Computed values

Within LC-ωPBE-D3(BJ)/SMD//B3LYP-D4 with no outer waters, the aqueous conversion of [HfBr(OH)3(H2O)2] (distorted octahedral, singlet) to [HfBr(OH)3(H2O)3] (pentagonal bipyramidal, singlet) (atom balance closed with H2O(liq)) (remark: not checked against measurements) is found to have a ΔG° at 25 °C of 33.8 kJ/mol.
Within PBE0-D3(BJ)/SMD//B3LYP-D4 with no outer waters, the aqueous conversion of [MoO2(C4H4O5)(H2O)2] (distorted octahedral, singlet, ligand bound by 1 alcohol O and 1 carboxyl O, protonated at carboxyl O) to [MoO2(C4H5O5)(OH)] (octahedral, singlet, ligand bound by 1 alcohol OH and 2 carboxyl O, protonated at carboxyl O and coordinated alcohol O) (balanced by liquid water; ligand, in any protonation state: L-malate) (remark: not checked against measurements) is found to have a ΔG° at 25 °C of -5.6 kJ/mol.
Within r2SCAN-D4/SMD//B3LYP-D4 with no outer waters, the aqueous conversion of [ScCl2(H2O)5]⁺ (pentagonal bipyramidal, singlet) to [ScCl2(H2O)4]⁺ (octahedral, singlet) (atom balance closed with H2O(liq)) (remark: not checked against measurements) is found to have a ΔG° at 25 °C of -15.0 kJ/mol.
the aqueous reaction taking the octahedral singlet complex [NbO(OH)3(H2O)2] to the trigonal bipyramidal singlet complex [NbO(OH)3(H2O)] (atom balance closed with H2O(liq)) was studied in ωB97M-V/SMD//B3LYP-D4 with 12 explicit outer waters and a learned potential's vibrations (remark: not checked against measurements; unsure by about 10 kJ/mol), where its ΔG° at 25 °C equals 29.0 kJ/mol.